DFT results

With PBE+U, we obtain for rhombohedral Cu7Rh4Gd3Dy10 [R3m] a ΔHf of -0.3 eV/atom.
With DFT (PBEsol), we obtain for rhombohedral TiSi3C4 [R3m] a ΔHf of -0.2 eV/atom.
With DFT-LDA, we obtain for trigonal ZnMgSSe [P3m1] a ΔHf of -1.1 eV/atom.
With DFT (PBEsol), we obtain for hexagonal silicon carbide [P63/mmc] a ΔHf of 0.4 eV/atom. Measurements on SiC (cubic, beta, F-43m) find a formation enthalpy of -65.3 kJ/mol (298.15 K).
Calculations on cubic PtCu2Au [F-43m] with r2SCAN+rVV10 (remark: doubtful: it includes the strain energy of another functional's geometry) yield a ΔHf of 0.0 eV/atom.
Calculations on a freestanding sheet of MoWSe4 with DFT (PBEsol) yield a ΔHf of -0.6 eV/atom.
Calculations on orthorhombic Sn2CuAg5 [Pmm2] with vdW-DF-cx yield a ΔHf of 0.0 eV/atom.
Calculations on Ni2CuSn [F-43m] with DFT (PBE) yield a ΔHf of -0.1 eV/atom.
Calculations on orthorhombic MnBaSb [Pnma] with DFT (PBE) yield a ΔHf of -0.3 eV/atom.
Calculations on tetragonal Ni3Co3Fe2 [P4mm] with LAK (remark: doubtful: it includes the strain energy of another functional's geometry) yield a ΔHf of 0.0 eV/atom.
With DFT (PBEsol), we obtain for trigonal GeSn3O8 [P3] a ΔHf of -1.4 eV/atom.
With MACE-MPA-0+D3(BJ) (machine-learned potential), we obtain for hexagonal Zn3Cs2N2O [P6/mmm] a ΔHf of 0.0 eV/atom.
Calculations on WMoO6 [P21/m] (P21/m order with 33% unlike pairs) with DFT (PBE) (remark: doubtful: it includes the strain energy of another functional's geometry) yield a ΔHf of -2.0 eV/atom.
With PBEsol+D3(BJ), we obtain for cubic lanthanum aluminum oxide [Pm-3m] (remark: doubtful: it includes the strain energy of another functional's geometry) a ΔHf of -3.5 eV/atom. Experimentally, La2Al2O6 (R-3c) has a formation enthalpy of -3588 kJ/mol (298 K).
With DFT (PBEsol), we obtain for L1₂-ordered Pt3Ag a ΔHf of 0.0 eV/atom.
Calculations on trigonal AlGaN2 [P3m1] with PET-OMat-S (machine-learned potential) yield a ΔHf of -1.0 eV/atom.